Calculated properties

At the r2SCAN+rVV10 level, H/Au(100) with 3.0 H atoms nm⁻² adsorbed on the originally clean surface (1.34 nm² surface cell) shows a Bader charge state (average net charge) of newly added H attached to 2 Au of -0.07 e and an average H–Au distance for added H with 2 bonded Au neighbours of 1.762 Å.

At the r2SCAN+rVV10 level, bare m-ZrO2(001) in a rearranged geometry after 1:2 exchange of oxygen for chlorine at 0.9 O sites/nm² (1.07 nm² surface cell) shows a Bader charge state (average net charge) of newly added Cl attached to 2 Zr of -0.72 e and an average Cl–Zr distance for added Cl with 2 bonded Zr neighbours of 2.648 Å.

According to r2SCAN+rVV10, HCl-modified GaN(0001) (7.6 HCl adsorbed per nm², top Ga initially 75% NH2-capped and 25% NH3-capped) (1.05 nm² surface cell) (remark: a rebuilt layer, which a real surface needn't reach; the polar slab has an unscreened field) has a mean Bader charge (added Cl held by hydrogen bonds alone) of -0.78 e.

At the r2SCAN+rVV10 level, tetragonal SrTiO3(001) with SrO termination, initially bare, after exchange of 2.5 O/nm², each for 2 F (1.21 nm² surface cell) shows a Bader charge state (average net charge) of newly added F attached to 2 Sr of -0.85 e and an average F–Sr distance for added F with 2 bonded Sr neighbours of 2.346 Å.